First-principles data

compound; space group; method; net moment [μB/atom]
orthorhombic Sc2NiB2; Pmmm; PBE; 0.00
hexagonal NbSb; P63/mmc; r2SCAN; 0.00
trigonal Ir4PtB2; P-3m1; r2SCAN; 0.00
cubic FeRu; Pm-3m; r2SCAN; 0.00
cubic TlTaCl6; F-43m; r2SCAN+rVV10; 0.00
ReIrSi2; P21; r2SCAN+rVV10; 0.00
trigonal Cs2TiVBr6; P-3m1; r2SCAN+U+rVV10; 0.00
CuHgSCl; Pmma; r2SCAN+D3; 0.00
Ca3TlGe; Cmcm; r2SCAN; 0.00
hexagonal Ba5Sb3Cl; P63/mcm; PBE; 0.00
monoclinic KMoP2Se7; C2; r2SCAN; 0.00
Nb2MnB6; P6/mmm; r2SCAN; 0.00